| compound | system | theory | remark | result |
|---|---|---|---|---|
| amorphous Ga2O3 | Ga atom (bonded to 4 O; 3.20 Å from the defect) at interstitial H (charge +1; as a hydroxyl; nearest metals Ga at 2.5 Å, Ga at 2.5 Å, Ga at 2.8 Å, Ga at 2.9 Å and Ga at 3.2 Å) | HSE06 on r²SCAN geometries | such values missed their lab check; a learned potential made the glass; includes a lasting rearrangement of the glass | gallium-71 quadrupolar coupling C_Q -14.1 MHz |
| a-In–Ga–Zn–O with cation ratio In:Ga:Zn = 2:1:1 | Ga atom (with a share of the trapped electrons; neighbours O at 1.90, 1.91 and 1.96 Å; nearest metal In at 2.80 Å; 1.46 Å from the defect) at an O vacancy holding one H (charge -1; as H on metal; the missing O was bonded to 1 In, 1 Ga and 1 Zn; nearest metals Ga at 1.5 Å, In at 1.8 Å, Zn at 2.1 Å, In at 3.6 Å and In at 3.6 Å) | r²SCAN | such values missed their lab check; a learned potential made the glass; it may ionize in a larger cell; metals trap two of the electrons, and in HSE06 such forms are almost never as stable as charge +1 | gallium-71 quadrupolar coupling C_Q -20.8 MHz; asymmetry parameter of the nuclear quadrupole interaction 0.51 |
| amorphous In-Ga-Zn oxide (In:Ga:Zn = 1:3:2) | Ga atom (bonded to 4 O; 2.83 Å from the defect) at an O vacancy (charge 0; the missing O was bonded to 1 In and 2 Ga; nearest metals Ga at 1.8 Å, In at 1.8 Å, Ga at 2.8 Å, Ga at 3.3 Å and Zn at 3.3 Å) | HSE06 on r²SCAN geometries | such values missed their lab check; a learned potential made the glass | gallium-71 quadrupolar coupling C_Q -13.9 MHz |
| a-In–Ga–Zn–O with cation ratio In:Ga:Zn = 1:4:1 | Ga atom (bonded to 4 O; 3.77 Å from the defect) at interstitial H (charge +1; as a hydroxyl; nearest metals Ga at 2.5 Å, Ga at 2.6 Å, Ga at 2.6 Å, Ga at 3.1 Å and Ga at 3.2 Å) | HSE06 on r²SCAN geometries | such values missed their lab check; a learned potential made the glass | gallium-71 quadrupolar coupling C_Q 16.9 MHz |
| Ga-Zn-O in the amorphous phase (Ga:Zn at. ratio 5:1) | Ga atom (bonded to 5 O; 3.58 Å from the defect) at an O vacancy (charge 0; the missing O was bonded to 3 Ga; nearest metals Ga at 1.5 Å, Ga at 1.6 Å, Ga at 2.1 Å, Ga at 3.6 Å and Ga at 3.7 Å) | HSE06 on r²SCAN geometries | such values missed their lab check; a learned potential made the glass | gallium-71 quadrupolar coupling C_Q -22.9 MHz |
| a-In–Ga–Zn–O with cation ratio In:Ga:Zn = 1:2:1 | Ga atom (bonded to 4 O; 2.54 Å from the defect) at an O vacancy (charge +2; the missing O was bonded to 1 In, 1 Ga and 2 Zn; nearest metals Ga at 2.5 Å, In at 2.6 Å, Zn at 2.6 Å, Zn at 3.4 Å and Ga at 3.5 Å) | r²SCAN | such values missed their lab check; a learned potential made the glass; the sign means little, as η is near 1 | gallium-71 quadrupolar coupling C_Q 27.1 MHz; asymmetry parameter of the nuclear quadrupole interaction 0.92 |
| In-Ga-O in the amorphous phase (In:Ga at. ratio 1:5) | Ga atom (bonded to 6 O; 3.74 Å from the defect) at an O vacancy holding one H (charge -1; as H on metal; the missing O was bonded to 1 In and 2 Ga; nearest metals Ga at 1.6 Å, Ga at 2.0 Å, In at 2.2 Å, Ga at 3.3 Å and Ga at 3.3 Å) | LAK on r²SCAN geometries | such values missed their lab check; a learned potential made the glass; metals trap two of the electrons, and in HSE06 such forms are almost never as stable as charge +1 | gallium-71 quadrupolar coupling C_Q 8.0 MHz |
| amorphous Ga-Zn oxide (Ga:Zn = 1:1) | Ga atom (bonded to 5 O; 3.48 Å from the defect) at interstitial H (charge -1; as H on metal; nearest metals Ga at 1.5 Å, Zn at 2.8 Å, Zn at 2.9 Å, Ga at 3.1 Å and Ga at 3.2 Å) | r²SCAN | such values missed their lab check; a learned potential made the glass; usually not the lowest form at this charge | gallium-71 quadrupolar coupling C_Q -4.1 MHz; asymmetry parameter of the nuclear quadrupole interaction 0.36 |
| a-In–Ga–Zn–O with cation ratio In:Ga:Zn = 3:2:1 | Ga atom (bonded to 4 O at 1.82 to 1.88 Å), defect-free, quenched sample 4 | r²SCAN with semicore states | such values missed their lab check; a learned potential made the glass | gallium-71 quadrupolar coupling C_Q 10.9 MHz |
| a-In–Ga–Zn–O with cation ratio In:Ga:Zn = 2:3:1 | Ga atom (bonded to 4 O; to 5 O without the defect; 2.37 Å from the defect) at an O vacancy (charge +2; the missing O was bonded to 2 In and 2 Ga; nearest metals Ga at 2.1 Å, In at 2.3 Å, Ga at 2.4 Å, In at 2.7 Å and Ga at 3.3 Å) | r²SCAN | such values missed their lab check; a learned potential made the glass | gallium-71 quadrupolar coupling C_Q -20.0 MHz; asymmetry parameter of the nuclear quadrupole interaction 0.04 |
| amorphous In-Ga oxide (In:Ga = 1:2) | Ga atom (bonded to 4 O; 3.67 Å from the defect) at interstitial H (charge -1; as a hydroxyl; nearest metals Ga at 2.5 Å, Ga at 2.5 Å, Ga at 2.5 Å, Ga at 2.6 Å and In at 2.8 Å) | LAK on r²SCAN geometries | such values missed their lab check; a learned potential made the glass; metals trap two of the electrons, and in HSE06 such forms are almost never as stable as charge +1; includes a lasting rearrangement of the glass | gallium-71 quadrupolar coupling C_Q 14.6 MHz |
| a-In–Ga–Zn–O with cation ratio In:Ga:Zn = 1:1:2 | Ga atom (bonded to 4 O; 3.23 Å from the defect) at interstitial H (charge +1; as a hydroxyl; nearest metals Ga at 2.5 Å, In at 2.6 Å, In at 2.7 Å, Ga at 2.9 Å and Zn at 3.0 Å) | HSE06 on r²SCAN geometries | such values missed their lab check; a learned potential made the glass | gallium-71 quadrupolar coupling C_Q 11.3 MHz |
| amorphous In-Ga oxide (In:Ga = 2:1) | Ga atom (bonded to 4 O; 3.21 Å from the defect) at an O vacancy (charge 0; the missing O was bonded to 1 In and 2 Ga; nearest metals In at 1.5 Å, Ga at 1.9 Å, In at 3.2 Å, Ga at 3.2 Å and Ga at 3.4 Å) | r²SCAN | such values missed their lab check; a learned potential made the glass; includes a lasting rearrangement of the glass | gallium-71 quadrupolar coupling C_Q 17.0 MHz; asymmetry parameter of the nuclear quadrupole interaction 0.82 |
| amorphous InGaZnO4 | Ga atom (bonded to 5 O; 3.03 Å from the defect) at interstitial H (charge +1; as a hydroxyl; nearest metals Ga at 2.6 Å, In at 2.7 Å, In at 2.7 Å, Ga at 3.0 Å and Zn at 3.4 Å) | r²SCAN | such values missed their lab check; a learned potential made the glass; includes a lasting rearrangement of the glass; the sign means little, as η is near 1 | gallium-71 quadrupolar coupling C_Q 13.9 MHz; asymmetry parameter of the nuclear quadrupole interaction 0.90 |
| Ga-Zn-O in the amorphous phase (Ga:Zn at. ratio 1:5) | Ga atom (bonded to 4 O; 3.21 Å from the defect) at an O vacancy holding one H (charge +1; as H on metal; the missing O was bonded to 1 Ga and 3 Zn; nearest metals Ga at 1.8 Å, Zn at 2.1 Å, Zn at 2.6 Å, Zn at 2.8 Å and Ga at 3.2 Å) | HSE06 on r²SCAN geometries | such values missed their lab check; a learned potential made the glass | gallium-71 quadrupolar coupling C_Q -11.6 MHz |
| In-Ga-O in the amorphous phase (In:Ga at. ratio 3:1) | Ga atom (bonded to 4 O; 3.56 Å from the defect) at interstitial H (charge -1; as a hydroxyl; nearest metals In at 2.6 Å, In at 2.6 Å, In at 2.7 Å, In at 2.7 Å and In at 3.1 Å) | r²SCAN | such values missed their lab check; a learned potential made the glass; metals trap two of the electrons, and in HSE06 such forms are almost never as stable as charge +1; includes a lasting rearrangement of the glass | gallium-71 quadrupolar coupling C_Q 22.2 MHz; asymmetry parameter of the nuclear quadrupole interaction 0.06 |